LAK on r2SCAN geometries run on InGaZnO4 with an amorphous structure, O atom (bonded to 2 In, 1 Ga and 1 Zn; 3.65 Å from the defect) at interstitial H (charge -1; as a hydroxyl; nearest metals Zn at 2.4 Å, Ga at 2.5 Å, Ga at 2.5 Å, In at 2.7 Å and Zn at 3.2 Å) (remark: such values missed their lab check; a learned potential made the glass; metals trap two of the electrons, and in HSE06 such forms are almost never as stable as charge +1; includes a lasting rearrangement of the glass) finished: ¹⁷O quadrupolar coupling constant C_Q = 1.61 MHz
HSE06 run on substitutional nitrogen impurity (N_O) in amorphous In-Ga-Zn-O of composition In:Ga:Zn = 1:4:1, O site, d(O–Ga) = 1.83, 1.87 Å and d(O–In) = 2.25 Å in the pristine structure, EF = E_CBM, chemical potentials from ½N2 and ½O2 (remark: a learned potential made the glass; not checked against measurements, and a related check on crystals missed; one site in one model) finished: defect formation energy, q = +1 = 6.21 eV, defect formation energy, q = -1 = 3.76 eV
rev-vdW-DF2 run on Co(CH2CHCH2)/CoSi(100) adsorption system (Co/Si-terminated, 8.5 SiCl/nm² preadsorbed), in-plane cell area 1.17 nm² (remark: the search may have missed a lower arrangement of the layer) finished: minimum adsorbate–surface Co–Si distance = 2.31 Å, minimum Co-Co bond length between adsorbate and surface = 2.63 Å, minimum adsorbate–surface C–Si distance = 1.94 Å, maximum C-H bond length within the adsorbate = 1.10 Å, maximum Co-C bond length within the adsorbate = 2.13 Å, longest intra-adsorbate C-C bond length = 1.49 Å
r2SCAN+rVV10 run on amorphous SiOCN (hydrogen content 11 at.%, cell composition Si40O40N18C10H14), one NO molecule, at one cell's bottleneck, in a ring of 9 Si, 2 C, 4 N and 3 O atoms, centred 1.96 Å from the nearest atom of the undisturbed glass, closest contact N to H 2.33 Å (remark: not checked against measurements; the glass is a bond-switching model; the search can miss sites where the gas takes an electron or reacts) finished: percolation barrier for permeation through the glass, measured from the free gas = 0.74 eV, percolation barrier for diffusion through the glass, measured from the deepest site = 1.12 eV, zero-point energy correction to the permeation barrier = 0.05 eV
PBE0-D3(BJ)//ωB97X-D3(BJ) run on the gas-phase ion-pair formation e⁻ + La(vinyl)Cl2 → LaCl2⁺ + C2H3⁻ + e⁻ (remark: not checked against measurements) finished: 0 K thermochemical threshold energy = 8.74 eV
HSE06-D3(BJ)//r2SCAN+rVV10 with a ωB97M-V cluster correction run on Si0.5Ge0.5(100)(2×1) with two Cl per dimer (one on each atom), etch step (*Ge)2SiCl2 + HCl(g) → (*Ge)SiCl3 + *GeH (HCl breaking the Si-Ge back bond; once the site has reacted with 1 Cl2), fourfold-coordinated Si, initially 2.03/2.09 Å from its Cl neighbors and 2.37/2.43 Å from its Ge neighbors, 2.37 Å bond dissociates, 1.22 nm² simulation cell (remark: not checked against measurements; includes the strain of a crowded layer; one random arrangement of the alloy) finished: E_ads of the reactant (negative if bound) = -0.17 eV
r2SCAN+rVV10 run on a rearranged form of bare β-Si3N4(0001), after replacing 2.7 N per nm² by 3 Cl each, 1.50 nm² cell (remark: a rebuilt layer, which a real surface needn't reach; from a provisional projection) finished: arithmetic mean of the Cl-Si ICOHP over added Cl atoms bonded to 1 Si = -7.94 eV, mean chlorine–silicon bond order (ICOBI) for added chlorine bound to 1 Si = 0.90
DLPNO-CCSD(T)/CBS//B3LYP-D4 plus ωB97M-V/SMD solvation with no outer waters and a literature proton hydration energy run on proton dissociation step [Ru(NH3)2(H2O)4]^2+ <=> [Ru(NH3)2(OH)(H2O)3]^+ + H^+ in water (remark: the same calculation in ωB97M-V/SMD missed its lab check; the method's mean absolute error on like measurements is 4.4 log units) finished: pK_a at 25 °C = 12.0
rev-vdW-DF2 run on an antiparallel bilayer of HfS2 in AbC CbA stacking, under a vertical pressure of 4 GPa, sites lettered from the bottom, anions in capitals (remark: not checked against measurements; sensitive to the choice of valence shells) finished: stacking energy (enthalpy) referenced to AbC AcB = 183.23 meV per unit cell, interlayer spacing d (between the facing atomic planes) = 3.099 Å
transition-state theory on rev-vdW-DF2//r2SCAN+rVV10 run on bare Ru(0001) surface, reaction [C4H9S]* + SiH3(NiPr2) → NiPr2* + [C4H9S]SiH3 (SiH3(NiPr2) = (diisopropylamino)silane) at a full inhibitor layer of butanethiol (bound by BuSH → C4H9S* + ½ H2; 5.7 per nm²), less one molecule per cell,, 1.57 nm² surface unit cell, gas-phase pressure of 10 Pa (remark: not checked against measurements; from a constrained structure, not a true saddle; the final products' energy is unknown; with estimated vibrations) finished: log₁₀ of the net reaction rate per surface site (s⁻¹) at 150 °C, side reactions ignored = -40.5, log₁₀ of the net reaction rate per surface site (s⁻¹) at 250 °C, side reactions ignored = -33.0, log₁₀ of the net reaction rate per surface site (s⁻¹) at 350 °C, side reactions ignored = -27.8
PBE0-D3(BJ)//ωB97X-D3(BJ) run on gas-phase ion-pair formation e⁻ + SiH3(CH2Ph) → SiH3⁻ + CH2Ph⁺ + e⁻ (remark: not checked against measurements) finished: 0 K thermochemical threshold energy = 9.00 eV
RPBE//rev-vdW-DF2 run on SiCl(CH3)2(ads) → SiClCH3(ads) + CH3(ads) on Ni(111) (remark: not checked against measurements) finished: energy of reaction with all species adsorbed separately = 0.17 eV